DFT results

r2SCAN gives LiMgAlF$_6$ in P321 a strongest infrared line of 591 cm-1, a strongest infrared line's intensity of 628 km/mol, a total infrared intensity of 2802 km/mol and a highest polar longitudinal frequency of 724 cm-1.
PBEsol+U gives Tm$_5$Re$_2$O$_{12}$ in C2/m a strongest infrared line of 334 cm-1, a strongest infrared line's intensity of 2558 km/mol, a total infrared intensity of 15668 km/mol and a highest polar longitudinal frequency of 849 cm-1.
r2SCAN+rVV10 and r2SCAN predicts that Ag$_2$AsPSe$_4$ in P1 has a strongest infrared line of 340 cm-1, a strongest infrared line's intensity of 108 km/mol, a total infrared intensity of 726 km/mol and a highest polar longitudinal frequency of 380 cm-1.
r2SCAN gives LaMg$_2$ZnP$_3$ in P6$_3$/mmc a strongest infrared line of 282 cm-1, a strongest infrared line's intensity of 2478 km/mol, a total infrared intensity of 4373 km/mol and a highest polar longitudinal frequency of 423 cm-1.
r2SCAN gives Ca2LaAgF8 in I4/mmm a strongest infrared line of 243 cm-1, a strongest infrared line's intensity of 1637 km/mol, a total infrared intensity of 3227 km/mol and a highest polar longitudinal frequency of 442 cm-1.
r2SCAN+U and HSE06 predicts that Ba3CaMo2O9 in C2 has a strongest infrared line of 567 cm-1, a strongest infrared line's intensity of 2108 km/mol, a total infrared intensity of 17950 km/mol and a highest polar longitudinal frequency of 809 cm-1.
r2SCAN gives Rb$_2$CdO$_2$ in Pbcn a strongest infrared line of 307 cm-1, a strongest infrared line's intensity of 570 km/mol, a total infrared intensity of 1826 km/mol and a highest polar longitudinal frequency of 462 cm-1.
r2SCAN predicts that Sr$_4$Nb$_2$O$_9$ in P6$_3$/m has a strongest infrared line of 644 cm-1, a strongest infrared line's intensity of 4750 km/mol, a total infrared intensity of 12251 km/mol and a highest polar longitudinal frequency of 789 cm-1.
r2SCAN+rVV10 and r2SCAN predicts that BaYSe$_2$F in P4/mmm has a strongest infrared line of 441 cm-1, a strongest infrared line's intensity of 501 km/mol, a total infrared intensity of 1806 km/mol and a highest polar longitudinal frequency of 492 cm-1.
r2SCAN+rVV10 and r2SCAN predicts that La$_3$AgSnSe$_7$ in P6$_3$ has a strongest infrared line of 145 cm-1, a strongest infrared line's intensity of 1462 km/mol, a total infrared intensity of 2931 km/mol and a highest polar longitudinal frequency of 270 cm-1.
r2SCAN gives Ca$_2$Pd(PO$_4$)$_2$ in C2/m a strongest infrared line of 908 cm-1, a strongest infrared line's intensity of 2550 km/mol, a total infrared intensity of 8170 km/mol and a highest polar longitudinal frequency of 1180 cm-1.
r2SCAN+U and HSE06 gives Rb$_2$FeF$_5$ in Pnma a strongest infrared line of 470 cm-1, a strongest infrared line's intensity of 330 km/mol, a total infrared intensity of 1817 km/mol and a highest polar longitudinal frequency of 568 cm-1.